At the SevenNet-l3i5+D3(BJ) (machine-learned potential) level, InGaSe2 (indium gallium selenide) (Pm) shows a Hill-averaged shear modulus GH of 12.71 GPa and an isotropic Young's modulus in the Voigt–Reuss–Hill (VRH) scheme of 33.33 GPa. According to PET-OMat-S (machine-learned potential), Ni2GeSi (Pmc21) has a Hill-averaged shear modulus GH of 56.12 GPa and an isotropic Young's modulus in the Voigt–Reuss–Hill (VRH) scheme of 149.4 GPa. According to MACE-MPA-0 (machine-learned potential), In2GaSb3 (indium gallium antimonide) (Imm2) has a Hill-averaged shear modulus GH of 20.30 GPa, an isotropic Young's modulus in the Voigt–Reuss–Hill (VRH) scheme of 52.74 GPa, a polycrystalline Poisson's ratio ν (Hill average) of 0.299, an empirical-model Hv of 3.066 GPa, an isotropic aggregate VP of 3.610 km s⁻¹ and a S-wave velocity of the polycrystalline material of 1.933 km s⁻¹. According to MACE-MPA-0 (machine-learned potential), IrPd intermetallic (P4/mmm) has a Hill-averaged shear modulus GH of 110.0 GPa, an isotropic Young's modulus in the Voigt–Reuss–Hill (VRH) scheme of 289.4 GPa, an elastic modulus C11 of 444.1 GPa, an elastic modulus C12 of 154.8 GPa, an elastic modulus C13 of 201.8 GPa and an elastic modulus C33 of 348.1 GPa.